Computed values

When RuBrCl<sub>5</sub> (C2/c, no. 15) is calculated with HSE06, the computed 1L band gap is 1.99 eV. When O<sub>i</sub> diffusion in zinc monosulfide (ZnS) (zinc-blende, doubly negative) is calculated with RPA+ on HSE06's orbitals (remark: this method missed its lab check), the 3D migration barrier is 1.67 eV. We ran r2SCAN+rVV10 on a small electron polaron in BaYCuSe<sub>3</sub> (Cmcm, no. 63) (remark: no self-trapped carrier was found) and found that its self-trapping energy E<sub>ST</sub> is 0.00 eV. We ran r2SCAN on a disordered solid solution of Co<sub>2</sub>Fe<sub>0.75</sub>Zr<sub>0.25</sub>Al (Fm-3m, no. 225) and found that its heat of formation is -0.38 eV per atom. We ran r2SCAN+rVV10 with HSE06 band edges on an interstitial H atom in K<sub>5</sub>AuP<sub>2</sub> (P6<sub>3</sub>/mmc, no. 194) (in the growth regime where the defect forms most readily) (remark: further charges may be stable) and found that its defect formation energy at mid-gap is 0.77 eV. We ran DD-RSH-CAM on an O-site vacancy in Sr<sub>2</sub>Al<sub>6</sub>O<sub>11</sub> (Pnnm, no. 58) (8h site at (0.15, 0.95, 0.16)) (remark: further charges may be stable) and found that its double donor level (+2/+1) above E<sub>v</sub> is 4.89 eV, its double donor level (+2/+1) below E<sub>c</sub> is 3.25 eV, its donor level (+1/0) above E<sub>v</sub> is 5.26 eV and its donor level (+1/0) below E<sub>c</sub> is 2.88 eV. We ran r2SCAN on a N–Si defect pair (N<sub>P</sub>–Si<sub>In</sub>) in zinc-blende indium monophosphide (F-43m, no. 216) and found that its lowest energy found relative to the nearest-neighbour configuration for defects 4.9 Å apart in charge state +1 is -0.09 eV. When a substitutional Cl impurity at the O site in haidingerite (CaHAsO<sub>4</sub>·H<sub>2</sub>O) (Wyckoff position 8d at (0.11, 0.01, 0.66), chemical potential limit that minimizes the defect formation energy) is calculated with r2SCAN+rVV10 with HSE06 band edges, the defect formation energy at mid-gap is 1.19 eV. When MgCd<sub>3</sub>Te<sub>4</sub> (P-43m, no. 215) is calculated with r2SCAN+rVV10, the E<sub>hull</sub> is 2 meV/atom, the atomization energy per atom is 2.62 eV per atom, the ρ<sub>calc</sub> is 5.28 g/cm3 and the formation energy E<sub>f</sub> calculated with spin–orbit coupling (SOC) is -0.634 eV per atom. When a substitutional F impurity at the O site in Ba<sub>2</sub>SrTeO<sub>6</sub> (R-3, no. 148) is calculated with HSE06, the transition level (+1/−1) above E<sub>v</sub> is 3.64 eV and the transition level (+1/−1) below E<sub>c</sub> is 1.64 eV. We ran HSE06 on a substitutional N impurity at the Se site in Cu<sub>2</sub>CdGeTe<sub>2</sub>Se<sub>2</sub> (Fmm2, no. 42) and found that its acceptor level (0/−1) above E<sub>v</sub> is 0.03 eV and its acceptor level (0/−1) below E<sub>c</sub> is 0.58 eV. When a B self-interstitial in triclinic dimagnesium diborate is calculated with r2SCAN with HSE06 band edges (remark: further charges may be stable), the transition level (+3/+1) below E<sub>c</sub> is 3.94 eV, the transition level (+1/−1) below E<sub>c</sub> is 2.64 eV and the transition level (−1/−3) below E<sub>c</sub> is 0.90 eV.